AgCuAl$_2$S$_4$ (#82) by HSE → calculated lowest direct bandgap 3.035 eV
GeSbSe$_3$ (#148) by r2SCAN+D3(BJ) → volume per atom 26.7 A^3/atom
Rb$_2$LiAlF$_6$ (#164), -3% biaxial strain in the (11-20) plane by PET-MAD-S 1.6 (machine-learned potential) → softest optical mode frequency at q = 0 (negative if unstable) 67.24 cm⁻¹
W2OF8 (C2/m), +1.2% biaxial strain in the (001) plane by r2SCAN+rVV10 → out-of-plane strain ε$_⊥$ for the (001) orientation -0.261 %
Eu$_2$Mg$_2$SiGe (#26) by HSE → heat of formation -0.55 eV atom⁻¹
Ag$_3$SeF$_2$ (#71) by GGA-PBEsol → volume per atom 16.3 A^3/atom
1T-TiTe$_2$ (#164), +1.5% shear strain between [1-100] and [11-20] by r2SCAN+D3(BJ)-ATM → electronic DOS in a window of about ±0.2 eV centered on the Fermi energy 0.428 states/eV per atom, mean Fermi velocity ⟨v$_F$⟩ 3.914 10⁵ m/s, strain energy 0.569 meV per atom, shear stress 0.459 GPa
Cd$_5$ZnS$_4$Se$_2$ (#25) by SCAN (remark: doubtful: it includes the strain energy of another functional's geometry) → heat of formation -0.78 eV atom⁻¹